Computed values

r2SCAN+rVV10 gives the etch step H2O2(g) → H2O (near the surface, with no covalent bond to it) + O (on the site's own Si and its neighbour Si), with the surface's Si-Si parted (the first reaction of H2O2 near the Si-Si back bond of (*Si)(*SiH)SiF2; once the site has reacted with 1 HF) on (110) surface of silicon with every outermost atom terminated by a single hydrogen atom (1.25 nm² supercell) (remark: not checked against measurements) a pre-reaction adsorption energy (negative = favorable) of -0.36 eV and a ΔE_rxn from isolated reactants to product of -5.62 eV.
RPBE//r2SCAN+rVV10 gives the reaction O-TaCl4* + H2 → O-TaHCl3* + HCl (co-reactant's ligand exchange; following O-H* + TaCl5 → O-TaCl4* + HCl; the grafted Ta is bonded to one O and one OH of the surface) on α-cristobalite SiO2(101) with 4.9 single silanols per nm² (1.63 nm² cell) (remark: not checked against measurements) an adsorption energy prior to reaction (negative values indicate binding) of -0.04 eV, a ΔE_rxn (separated reactants → separated products) of 0.72 eV, a reaction energy from separated reactants to separated products at the most favorable site found of 0.83 eV, an E(adsorbed products before desorption) − E(separated reactants) of 0.85 eV and a gaseous product desorption energy of -0.12 eV.
r2SCAN+rVV10 gives the etch step (*Ge)SiHCl2 + H(g) → *Ge• + SiH2Cl2(g) (H• breaking the last Si-Ge back bond, from the Si side) on mono-H-terminated Ge(111), one H per top-layer Ge (surface unit cell of 1.25 nm²) (remark: not checked against measurements) a pre-reaction adsorption energy, negative for a bound state of -0.04 eV and a reaction energy from the separated reactants to the separated products, at the best site found of -1.09 eV.